## SiMe3F adsorbed on α-cristobalite SiO2(101) with 2.4 OSiMe3 and 2.4 OH per nm², coverage 0.61 per nm², intact
RPBE-D3//r2SCAN+rVV10 results
remark: not checked against measurements; distant slab atoms move, so it may depend on the cell's size; one of several forms of this termination
adsorption energy (negative if bound): -0.36 eV